Crystal; Case; Theory; Strain-induced change in total energy [meV per atom]; Mean in-plane stress (negative in compression) [GPa]
2H-silicon carbide; biaxial ε∥ = +1%, (10-10) plane; PET-OMat-S+D3(BJ) (machine-learned potential); 3.492; 5.335